Computed values

At the r2SCAN level, orthorhombic RhNiSr2 [Amm2] shows a volume per atom of 26.6 Å³/atom.